We ran r2SCAN meta-GGA on SrNi$_{3}$Ge$_{2}$ [P6$_{3}$/mmc, #194] (remark: not checked against measurements) and found that its area fraction of open FS sheets is 95 % and its fraction of the total Fermi surface area in closed electron pockets is 5 %.
When YRu$_{2}$Si$_{2}$ [I4/mmm, #139] is calculated with r2SCAN meta-GGA (remark: not checked against measurements), the fraction of the total Fermi surface area in closed hole pockets is 78 % and the area fraction of open FS sheets is 22 %.
When Ta2Be [I4/mcm] is calculated with r2SCAN meta-GGA (remark: not checked against measurements), the fraction of the total Fermi surface area in closed electron pockets is 45 % and the fraction of the total Fermi surface area in closed hole pockets is 55 %.
We ran r2SCAN meta-GGA on half-Heusler MgPtSb (remark: not checked against measurements) and found that its area fraction of open FS sheets is 93 % and its fraction of the total Fermi surface area in closed hole pockets is 7 %.